Relaxed structures from a DFT study of the reaction RhF6* → RhF5* + F* on Al/Rh-terminated RhAl(110) precovered with 3.0 CH3CH(CH2)CH3 per nm²

They can include metastable forms and reference structures, such as a clean host or a free molecule. Learned potentials proposed many of the starting structures, and made any amorphous part.

A slab (Al32C12H27Rh32), relaxed in rev-vdW-DF2 with the first 32 atoms held:
103
Lattice="10.3569 0 0 -3.4523 9.7646 0 0 0 25" pbc="T T F"
Rh 0.863 1.221 6
Al 3.452 1.221 6
Rh 6.042 1.221 6
Al 8.631 1.221 6
Al 0 3.662 6
Rh 2.589 3.662 6
Al 5.178 3.662 6
Rh 7.768 3.662 6
Rh -0.863 6.103 6
Al 1.726 6.103 6
Rh 4.315 6.103 6
Al 6.905 6.103 6
Al -1.726 8.544 6
Rh 0.863 8.544 6
Al 3.452 8.544 6
Rh 6.042 8.544 6
Al 0 0 8.114
Rh 2.589 0 8.114
Al 5.178 0 8.114
Rh 7.768 0 8.114
Rh -0.863 2.441 8.114
Al 1.726 2.441 8.114
Rh 4.315 2.441 8.114
Al 6.905 2.441 8.114
Al -1.726 4.882 8.114
Rh 0.863 4.882 8.114
Al 3.452 4.882 8.114
Rh 6.042 4.882 8.114
Rh -2.589 7.324 8.114
Al 0 7.324 8.114
Rh 2.589 7.324 8.114
Al 5.179 7.324 8.114
Rh 0.866 1.216 10.188
Rh 6.017 1.236 10.181
Al 8.628 1.216 10.238
Rh 2.606 3.649 10.184
Al 0 3.662 10.246
Rh 7.762 3.663 10.186
Rh -0.879 6.114 10.184
Rh 4.304 6.115 10.187
Rh 0.882 8.536 10.192
Rh 6.067 8.527 10.178
Al 3.452 1.22 10.272
Al 5.178 3.662 10.275
Al 1.724 6.1 10.267
Al 6.905 6.101 10.268
Al -1.724 8.545 10.276
Al 3.455 8.55 10.271
Rh 7.78 0.023 12.236
Rh 2.596 0.003 12.273
Rh 9.485 2.434 12.251
Rh 0.85 4.873 12.255
Rh 6.033 4.896 12.267
Al 5.202 0.019 12.39
Al 1.716 2.444 12.395
Al 6.905 2.426 12.415
Rh 4.306 2.456 12.4
Al 3.442 4.89 12.357
Al 8.628 4.874 12.39
Al -0.002 7.325 12.364
Rh 2.571 7.318 12.4
Rh 7.767 7.318 12.396
Al 5.18 7.357 12.362
Al 6.887 9.762 12.42
H 0.854 5.107 14.429
H 6.004 5.202 14.43
H 2.796 0.222 14.46
C 4.504 2.514 14.592
C 2.798 7.19 14.588
C -2.499 7.356 14.595
H 5.455 3.026 14.794
H 3.203 8.182 14.838
H -2.162 8.375 14.825
H 3.716 3.205 14.945
H 3.587 6.464 14.858
H -1.684 6.685 14.925
H 5.75 7.616 15.034
H 5.189 0.513 15.073
H 0.724 7.525 15.128
C 6.615 7.046 15.436
C 3.078 0.589 15.479
C 4.448 1.25 15.454
C 1.148 5.441 15.456
C 6.258 5.568 15.458
C 1.576 6.903 15.469
H 2.296 1.303 15.789
H 1.974 4.786 15.783
H 7.108 4.959 15.813
H 0.28 5.255 16.108
H 5.387 5.356 16.098
H -0.404 9.486 16.157
C 4.868 1.617 16.89
H 5.887 2.032 16.909
C 1.898 7.316 16.917
C 6.841 7.54 16.876
H 7.049 8.62 16.894
H 2.195 8.374 16.971
H 4.185 2.377 17.304
H 2.733 6.712 17.311
H 7.702 7.021 17.331
H 5.958 7.35 17.506
H 4.84 0.741 17.555
H 1.03 7.166 17.579
